Computed values

Q: What does GGA-PBE give for an Al2O3(11-20) slab in R3m, no. 160 (film 7.6 angstroms in thickness)?
A: The ionisation energy is 6.68 eV.

Q: What does HSE give for a freestanding sheet of Janus SnSSe in P3m1, no. 156 (2 ML) (remark: doubtful)?
A: The ionisation energy is 6.37 eV.

Q: What does TPSS give for a freestanding sheet of Si3H (fluorine replacing the outermost hydrogen)?
A: The ionisation energy is 6.42 eV.

Task: estimate the LDA result for a freestanding sheet of BP in P63/mmc, no. 194 (2 ML).
Answer: ionisation energy 5.36 eV

Q: What does LDA give for an AuBiO3(010) slab in Ama2, no. 40 (film 19.8 angstroms in thickness)?
A: The ionisation energy is 5.69 eV.

Q: What does GGA-PBEsol give for a Si2GeSn(11-20) slab in R3m, no. 160 (hydrogen-terminated film, 8.2 Å thick)?
A: The ionisation energy is 4.58 eV.

Task: estimate the optB88-vdW result for a sheet of gamma-GaSe in R3m (2 layers).
Answer: ionisation energy 5.80 eV
As measured, GaSe (phase not stated) has an ionisation energy of 5.4 eV.

Q: What does HSE06@PBE give for an AlBNP(11-20) slab in P3m1, no. 156 (film 6.3 angstroms in thickness)?
A: The ionisation energy is 5.78 eV.